monoclinic TiZrI₄ (space group Cm), nanosheet, 1L
functional: MACE-MPA-0+D3(BJ) (machine-learned potential)
cleavage energy: 0.32 J m-2

monoclinic ZrSe₃ (zirconium triselenide) (space group P2₁/m), Ti substituting for Se (Ti_{Se}) (site 3 of 3), on 1 of 24 sublattice sites
functional: r²SCAN+D3(BJ)
D(E) averaged from about 0.4 eV below to about 0.4 eV above E_F: 0.205 states/eV per atom
spin polarization around the Fermi energy: 10.37 %
net spin magnetisation per cell: 1.993 μ_B
largest atomic spin magnetic moment: 1.104 μ_B

Sn₃PdBa, (100) slab, ca. 10 Å thick, outermost palladium exchanged for gold
functional: SG4
computed bandgap: 0.00 eV

orthorhombic CrMn₄Ta (space group Amm2)
functional: DFT (r2SCAN)
remark: doubtful
E_form: 0.04 eV/atom

CuIr₂Nb, (100) slab, ~8 Å thick ({110} of the parent tetragonal lattice), outermost Cu replaced by Zn
functional: TM
computed bandgap: 0.00 eV

HfSnS4 (space group P-3m1), neutral S vacancy (site 2 of 4), 36-atom cell
functional: r²SCAN+D3(BJ)
average outward relaxation of the first-neighbor shell around the defect: 0.319 angstrom
maximum displacement of a host atom from its unrelaxed position: 0.344 angstrom

triclinic Mo₃MgS₄ (space group P1̄), Sb substituting for S (Sb_{S}) (site 3 of 4), on 1 of 16 sublattice sites
functional: hybrid DFT (HSE06)
computed largest E_g near the Fermi energy: 1.432 eV
computed highest occupied to lowest unoccupied eigenvalue gap: 0.000 eV

SnMo₆Se₈ Chevrel phase, Sb substituting for Sn (Sb_{Sn}), on 1 of 4 sublattice sites
functional: r²SCAN+SOC
D(E) averaged from about 0.4 eV below to about 0.4 eV above E_F: 0.418 states/eV per atom

trigonal Zn₃PtRhIrY₃ (space group P3), Pd substituting for Rh (Pd_{Rh}), on 1 of 6 sublattice sites
functional: DFT (r2SCAN)
ΔE_sub: -0.15 eV

wurtzite magnesium telluride, Rh substituting for Mg (Rh_{Mg}), on 1 of 18 sublattice sites
functional: rMS-RPBEl
remark: doubtful: it includes the strain energy of another functional's geometry
ΔE_sub: 3.26 eV

cubic GaPdBa (space group P2₁3)
functional: DFT (LDA)
remark: doubtful: it includes the strain energy of another functional's geometry
E_form: -0.66 eV/atom

rhombohedral ZnHg₃CdTe₅ (space group R3m), (112̄0)-oriented surface, 6.8 Å thick layer
functional: BEEF-vdW
CBM depth below vacuum: 4.26 eV